First-principles data

At the ωB97M-V/C-PCM//B3LYP-D4 level, the aqueous reaction H2O2 + GeF(SiH3)3 → H2O + GeF(SiH3)2(OSiH3) (undissociated molecules at 1 mol/L in pure water, no explicit solvent) (remark: checked against only a few measurements) shows a ΔG_rxn at 25 °C of -438.6 kJ/mol.